DFT (PBE) predicts that a La dopant on a Zr site in hexagonal ZrSiC2 (space group No. 186) (1 in 8) has a unit-cell parameter a of 3.376 Å, a lattice parameter c of 11.17 Å, a mean distance between the dopant and its 4 nearest neighbours of 2.362 Å and a per-atom volume change ΔV/V_0 of 2.097 %.
r2SCAN meta-GGA gives a Bi dopant on a Ti site in monoclinic TiNb2N3 (space group No. 11) (1 in 4) a unit-cell parameter a of 3.010 Å, a b-axis length of 5.520 Å, a lattice parameter c of 7.941 Å, a mean distance between the dopant and its 6 nearest neighbours of 2.403 Å and a per-atom volume change ΔV/V_0 of 4.981 %.
DFT (PBEsol) predicts that monoclinic Y2Sc2InN5 (space group No. 8) has a unit-cell parameter a of 10.40 Å, a b-axis length of 4.684 Å and a lattice parameter c of 7.371 Å.
r²SCAN+rVV10 predicts that Cd substituting for Sb (site 3 of 4) in Ge2Sb4SeTe7 (space group P1) (1 in 8) has a unit-cell parameter a of 4.187 Å, a b-axis length of 7.258 Å, a lattice parameter c of 14.07 Å, a mean distance between the dopant and its 6 nearest neighbours of 3.005 Å and a per-atom volume change ΔV/V_0 of -1.492 %.
DFT (PBE) gives Mg substituting for Al (site 1 of 3) in GaAl5As6 (space group Pmm2) (10% Mg) a unit-cell parameter a of 4.068 Å, a b-axis length of 12.19 Å, a lattice parameter c of 5.778 Å, a mean distance between the dopant and its 4 nearest neighbours of 2.590 Å and a per-atom volume change ΔV/V_0 of 1.277 %.
r2SCAN meta-GGA gives B substituting for N in V3GeN (space group Cmcm) (1 in 6) a unit-cell parameter a of 3.052 Å, a b-axis length of 9.957 Å, a lattice parameter c of 7.767 Å, a mean distance between the dopant and its 6 nearest neighbours of 2.062 Å and a per-atom volume change ΔV/V_0 of 0.565 %.
r2SCAN meta-GGA predicts that monoclinic CoNi2Si6 (space group No. 12) has a unit-cell parameter a of 5.336 Å, a b-axis length of 5.336 Å and a lattice parameter c of 8.461 Å.
DFT (PBEsol) predicts that Co2InSb (space group C2/m) has a unit-cell parameter a of 12.20 Å, a b-axis length of 4.142 Å, a lattice parameter c of 5.104 Å, a ρ_calc of 9.227 g/cm³, an average nearest-neighbor distance ⟨d_NN⟩ of 2.526 Å and an angle β between the conventional lattice vectors a and c of 98.29 deg.